Simulation summary

the learned potential PET-MAD, at its own relaxed structure and not DFT's predicts that Ga$_{14}$B$_{11}$ [P1] has a volume in a learned potential, at its own relaxed structure of 13.91 Å³ per atom, a formation energy in a learned potential, at its own relaxed structures of 0.203 eV per atom and an energy above rivals in a learned potential, at its own relaxed structures of 203 meV per atom.
the learned potential PET-MAD, at its own relaxed structure and not DFT's predicts that Y$_2$MgO$_4$ [P2$_1$/c] has a volume in a learned potential, at its own relaxed structure of 13.89 Å³ per atom, a formation energy in a learned potential, at its own relaxed structures of -3.408 eV per atom and an energy above rivals in a learned potential, at its own relaxed structures of 226 meV per atom.
the learned potential PET-OMATPES, at its own relaxed structure and not DFT's gives Ta$_7$Fe$_7$Al$_{16}$ [Fm$\bar{3}$m] a volume in a learned potential, at its own relaxed structure of 14.41 Å³ per atom, a formation energy in a learned potential, at its own relaxed structures of -0.189 eV per atom and an energy above rivals in a learned potential, at its own relaxed structures of 143 meV per atom.
the learned potential PET-MAD, at its own relaxed structure and not DFT's predicts that In2RuSe4 [Imma] has a volume in a learned potential, at its own relaxed structure of 24.36 Å³ per atom, a formation energy in a learned potential, at its own relaxed structures of -0.531 eV per atom and an energy above rivals in a learned potential, at its own relaxed structures of 90 meV per atom.